First-principles data

When Ag$_{9}$Ga$_{2}$Sn [P-3m1, no. 164] is calculated with optB86b-vdW (remark: doubtful: it includes the strain energy of another functional's geometry), the enthalpy of mixing ΔH$_{mix}$ from the Pm-3m end members Ag$_{3}$Ga and Ag$_{3}$Sn is 4.954 meV per atom.